Calculated properties

formula & space group & case & functional & remark & result & observed \\
\hline
monoclinic CaMg3B16 & Pm, no. 6 & - & r²SCAN & - & formation energy per atom -0.21 eV per atom & - \\
SrYAuSe3 & - & (010)-cut slab, thickness ≈ 8 Å, indices referred to the ordered cell & PBEsol & - & E_vac − E_CBM 3.76 eV & - \\
LaOBr & - & (101) film, about 14 Å thick, with Bi for the outermost La & PBEsol & - & average nearest-neighbor distance ⟨dNN⟩ 2.580 Å; thickness excluding van der Waals radii 13.06 Å; nearest-neighbor distance between a substituted site and the rest of the film 2.089 Å & - \\
orthorhombic perovskite strontium zirconate & Pnma, no. 62 & Mg_Sr center, 1 of 8 replaced & HSE06 & - & theoretical largest spacing between adjacent energy levels near the Fermi level 5.463 eV; theoretical occupied-unoccupied gap 5.463 eV & - \\
orthorhombic Ir6CoGa5 & Immm, no. 71 & (001) surface plane, film 12.7 angstroms in thickness & LDA & - & net magnetic moment μ 0.17 μB per atom & - \\
cubic Laves phase NbCr2 & - & Pb_Cr center, 1 of 16 replaced & PET-OMat-S (machine-learned potential) & - & ΔE_sub 2.00 eV & - \\
MgMoF6 & C2/m & - & HSE06+D3 & - & net magnetic moment μ 0.25 μB per atom & - \\
trigonal TaMoS3Se & P-3m1, no. 164 & neutral Se_S center (site 3 of 3), 36-atom cell, chemical potentials of the pure elements & rVV10 & - & formation energy E_f 0.72 eV & - \\
Ti5V3Cr16 & P-43m & - & r²SCAN & - & density ρ 6.615 g/cm³; average nearest-neighbor distance ⟨dNN⟩ 2.515 Å; cell parameter a 6.748 Å; mean bond length at the Ti site for 16-fold coordination 2.831 Å; mean bond length at the V site for 16-fold coordination 2.825 Å & - \\
Cd2HgTe3 & Imm2 & (010) surface, 6.9 Å film & HSE06 & - & theoretical energy band gap 1.84 eV & - \\
FeNi5 & Pmmm & - & PET-OMat-S (machine-learned potential) & - & mean atomic volume 10.9 Å3/atom & - \\
Ir3Cu4Al3 & P2/m & (100) surface, 5.6 Å film & r²SCAN & - & surface energy 1.97 J/m² & - \\
cubic Fr3FeF6 & Fm-3m, no. 225 & (110) surface plane, film 10.1 angstroms in thickness & r2SCAN+rVV10 & - & net magnetic moment μ 0.50 μB per atom & - \\
hexagonal SrHOBr & P63mc, no. 186 & (11-20) surface plane, film 10.4 angstroms in thickness & HISS & - & theoretical minimum direct band gap 6.022 eV & - \\
tetragonal Co3CuAl4 & P4/mmm, no. 123 & (110) surface plane, film 6.0 angstroms in thickness & HSE06 & - & theoretical energy band gap 0.00 eV & - \\
cubic SrPdSi & P213, no. 198 & (001) surface plane, film 6.5 angstroms in thickness & PET-OMat-S (machine-learned potential) & - & surface energy 0.85 J/m² & - \\
tetragonal HfTiMoPd & P4mm, no. 99 & - & mBEEF & - & mean atomic volume 16.5 Å3/atom & - \\
trigonal CoNiCuAl2 & P3m1, no. 156 & (11-20) surface plane, film 3.9 angstroms in thickness & r2SCAN+rVV10 & - & vacuum work function 4.56 eV & - \\
rhombohedral WPt5 & R32, no. 155 & neutral Pt_W center, periodic cell with 24 atoms & PBEsol & - & density of states within about 0.4 eV of the Fermi energy 0.954 states/eV per atom & - \\
monoclinic CoAuCu4Sn6 & C2/m, no. 12 & (100) surface plane, film 12.5 angstroms in thickness & HSE12 & - & density of states within about 0.2 eV of the Fermi energy 0.363 states/eV per atom & - \\
tetragonal Ti4CrN5 & I4/mmm, no. 139 & (001) surface plane, film 10.4 angstroms in thickness & HSE06 & not the ground state & net magnetic moment μ 0.26 μB per atom & - \\
tetragonal RuRh2 & I4/mmm, no. 139 & (001) surface plane, film 11.3 angstroms in thickness & r2SCAN+SOC & - & vacuum work function 4.76 eV & - \\
rhombohedral Zn5S3Te2 & R3m, no. 160 & Cl_S center (site 3 of 3), 1 of 12 replaced & PBEsol & - & ΔE_sub 1.23 eV & - \\
CoNiSi2 & P21 & (100) surface, 13.2 Å film & LDA & doubtful: it includes the strain energy of another functional's geometry & surface energy 2.51 J/m² & - \\
tetragonal InGaAl2P4 & I-4, no. 82 & Cd_Al center (site 2 of 2), 1 of 10 replaced & SCAN+rVV10 & doubtful: it includes the strain energy of another functional's geometry & ΔE_sub 2.21 eV & - \\
trigonal La2S2Po & P-3m1, no. 164 & - & revTPSS & - & theoretical largest spacing between adjacent energy levels near the Fermi level 1.762 eV; theoretical occupied-unoccupied gap 1.762 eV & - \\
tetragonal H4CuBO4Cl & P4/n, no. 85 & - & r²SCAN & - & cell parameter a 6.131 Å; lattice parameter c 5.670 Å & a = 6.14, c = 5.55 Å (bandylite) \\
orthorhombic Sc3CAs & Cmcm, no. 63 & neutral V_C center, 30-atom cell, chemical potentials of the pure elements & rMS-RPBEl & doubtful: it includes the strain energy of another functional's geometry & formation energy E_f 1.36 eV & - \\
tetragonal Mg2RhAu & P4/mmm, no. 123 & (110) surface plane, film 11.4 angstroms in thickness & r²SCAN & - & theoretical energy band gap 0.00 eV & - \\
Hf2Ti2S5Se3 & Pm & neutral Cu interstitial, 24-atom cell, from the pure elements & SevenNet-0+D3(BJ) (machine-learned potential) & - & formation energy E_f -0.08 eV & - \\
W2TiMoSe8 & Pmm2 & Br substituting for Se (next to 1 Mo and 2 W), 1 in 16 & r2SCAN+rVV10 & - & ΔE_sub 0.62 eV & - \\
cubic Ba2ZrCrO6 & Fm-3m, no. 225 & - & PBEsol & - & density of states within about 0.4 eV of the Fermi energy 0.316 states/eV per atom; DOS spin polarization near EF 99.92 %; maximum local spin moment 1.694 μB & - \\